{"compound": "FePt4Pd", "space_group": "P4/mmm, no. 123", "system": "(1 0 1) slab, 10.6 Å thick film", "method": "DFT-PBEsol", "⟨d_NN⟩ [angstrom]": 2.616, "slab thickness d between the centres of the outermost atoms [angstrom]": 9.474, "minimum interatomic distance [angstrom]": 2.549}
{"compound": "ScPdSi", "space_group": "P-6m2, no. 187", "system": "(11-20) slab, 8.4 Å thick film", "method": "DFT-r2SCAN", "⟨d_NN⟩ [angstrom]": 2.545, "slab thickness d between the centres of the outermost atoms [angstrom]": 6.479, "minimum interatomic distance [angstrom]": 2.407}
{"compound": "SrAgCu2Sb2", "space_group": "P-3m1, no. 164", "system": "(10-10) slab, 7.6 Å thick film", "method": "DFT-r2SCAN", "⟨d_NN⟩ [angstrom]": 2.633, "slab thickness d between the centres of the outermost atoms [angstrom]": 7.191, "minimum interatomic distance [angstrom]": 2.454}
{"compound": "perovskite SmScO3", "system": "(1 0 0) slab, 8.6 Å thick film", "method": "DFT-PBEsol", "⟨d_NN⟩ [angstrom]": 2.083, "slab thickness d between the centres of the outermost atoms [angstrom]": 7.357, "minimum interatomic distance [angstrom]": 1.986}
{"compound": "ordered Hf0.8Zr0.2S1.6Te0.4", "space_group": "C2/m, no. 12", "system": "sheet, layer number N = 1", "method": "HSE06+D3", "⟨d_NN⟩ [angstrom]": 2.570, "thickness between the outermost atoms [angstrom]": 4.039, "a [angstrom]": 3.704, "lattice constant b [angstrom]": 31.84}
{"compound": "Ba4Mg5Y", "space_group": "P4/mmm", "system": "(110) surface, 8.7 Å film", "method": "DFT-r2SCAN", "⟨d_NN⟩ [angstrom]": 3.532, "slab thickness d between the centres of the outermost atoms [angstrom]": 6.429, "minimum interatomic distance [angstrom]": 3.158}
{"compound": "NbMo2Al8", "space_group": "C2/m, no. 12", "system": "(1 0 0) slab, 13.6 Å thick film", "method": "DFT-r2SCAN", "⟨d_NN⟩ [angstrom]": 2.629, "slab thickness d between the centres of the outermost atoms [angstrom]": 12.97, "minimum interatomic distance [angstrom]": 2.559}
{"compound": "Sr2AlGeAs", "space_group": "P21/m", "system": "(010) surface, 12.8 Å film", "method": "DFT-HSE06", "⟨d_NN⟩ [angstrom]": 2.673, "slab thickness d between the centres of the outermost atoms [angstrom]": 11.02, "minimum interatomic distance [angstrom]": 2.375}
{"compound": "GaAl2As3", "space_group": "P63mc, no. 186", "system": "(10-10) slab, 6.9 Å thick film", "method": "DFT-HSE06", "⟨d_NN⟩ [angstrom]": 2.404, "slab thickness d between the centres of the outermost atoms [angstrom]": 5.189, "minimum interatomic distance [angstrom]": 2.360}
{"compound": "VCu2", "system": "(101) film, ~10 Å slab cut parallel to {331} of the cubic parent structure, with Ag occupying the outermost Cu sites", "method": "DFT-PBEsol", "⟨d_NN⟩ [angstrom]": 2.464, "thickness between the outermost atoms [angstrom]": 9.388, "separation between a replacement atom and the closest atom in the rest of the thin film [angstrom]": 2.647}
{"compound": "CrMnSb2O8", "space_group": "Cmmm, no. 65", "system": "(1 0 0) slab, 9.6 Å thick film", "method": "DFT-r2SCAN", "remark": "not the ground state", "⟨d_NN⟩ [angstrom]": 1.947, "slab thickness d between the centres of the outermost atoms [angstrom]": 8.684, "minimum interatomic distance [angstrom]": 1.827}
{"compound": "Ti6WO12", "space_group": "R-3, no. 148", "system": "(11-20) slab, 9.0 Å thick film", "method": "DFT-r2SCAN", "⟨d_NN⟩ [angstrom]": 1.925, "slab thickness d between the centres of the outermost atoms [angstrom]": 8.334, "minimum interatomic distance [angstrom]": 1.824}